Computed values

the intermediate in the aqueous oxidation of the Ga-As bond of Ga(OH)2(H2O)-AsH2 (a cluster model of GaAs) by Cl2, 3 further explicit waters, etchant at 1 mol/L, multistep oxidation; at this point: with the bond whole and no new group other than water on the metal after the oxidant has split by ωB97M-V/SMD//B3LYP-D4 -> Ga–As(leaving group) Wiberg bond index 0.58, IAO partial charge of the central Ga 1.27 e, net atomic charge of the leaving As from IAO population analysis 0.62 e